the reaction MoOBr3* → MoOBr2* + Br* on Mo(110) precovered with 8.9 C per nm², 1.12 nm² cell by rev-vdW-DF2 (remark: this method missed its lab check on clean surfaces' barriers; the layer has a lower arrangement that the search missed; the surface itself rearranges; may include a further rebuilding of the surface; the clean surface was searched harder than the layer) => ETS(covered) − ETS(clean), both relative to the gas phase -0.08 eV
the reaction Ru(EtCp)(dmpd)* → Ru(CH3C(CH)CHC(CH2)CH3)(EtCp)* + H* on Ru(0001) precovered with 10.1 H per nm², 1.59 nm² cell, dmpd: 2,4-dimethylpentadienyl by RPBE//rev-vdW-DF2 (remark: the search may have missed a lower arrangement of the layer) => ETS(covered) − ETS(clean), both relative to the gas phase 0.52 eV
dissociation of adsorbed O2 into 2 O adatoms on Rh(111) at an acetylacetonate coverage of 1.3 nm⁻², 1.57 nm² cell, acac: acetylacetonate by RPBE//rev-vdW-DF2 (remark: the clean surface's value is doubtful; the clean surface's cell may differ in width) => ETS(covered) − ETS(clean), both relative to the gas phase -0.04 eV
reaction Ir(EtCp)(chd)* → Ir(chd)* + (EtCp)* on Ir(111) precovered with 1.2 (EtCp) per nm², 1.61 nm² cell, chd: 1,3-cyclohexadiene by RPBE//rev-vdW-DF2 (remark: DFT didn't follow the whole path; the saddle is mainly another motion than the bond's breaking; the clean surface's value is doubtful) => ETS(covered) − ETS(clean), both relative to the gas phase 0.90 eV